DFT results

Formula & Space group & Method & Result \\
\hline
Na$_{2}$Ba$_{4}$Ru$_{2}$O$_{11}$ & Amm2 & r2SCAN & formation energy relative to the convex hull 0.0 meV/atom; atomization energy per atom 4.98 eV per atom; density ρ 5.58 g/cm^3 \\
Mg6GaGe2 & Immm & r2SCAN & interband ε$_{2}$ at 0.5 eV 36; interband ε$_{2}$ at 0.75 eV 11; interband ε$_{2}$ at 1 eV 6.1; interband ε$_{2}$ at 1.25 eV 2.8; interband ε$_{2}$ at 1.5 eV 1.9; interband ε$_{2}$ at 2 eV 2.4 \\
YAuSn & P63mc & r2SCAN & worst-axis resistivity scaling figure of merit ρ$_{0}$ × λ 187 ×10⁻¹⁶ Ω m² \\
Ba$_{2}$CrMoO$_{6}$ & I4/mmm & HSE06 & maximum absolute site-projected moment within Cr spheres 2.42 μ_B; maximum absolute site-projected moment within Mo spheres 0.50 μ_B \\